According to DD-PBE0 on HSE06 geometries, the oxygen-hydrogen pair (O$_\text{i}$–H$_\text{i}$) in silicon-I (charge 0, spin 1/2, about Cs symmetry, nucleus: Si with 1 H at 1.56 Å, 1 O at 1.62 Å and 2 Si at 2.30 Å, 3.02 Å from the atom with the most spin) (remark: this charge is never the stable one; probably depends on the cell's size) has a Voronoi spin population of the atom of 0.072 electrons.